Simulation summary

formula, symmetry, system, functional, remark, net magnetic moment of the simulation cell (spin only) [μB], largest local magnetic moment (spin contribution) [μB]
In3GaSe4, P3m1, "Sb substituting for Se (site 2 of 4), 1 in 16", PBE+D3(BJ), doubtful, 0.316, 0.026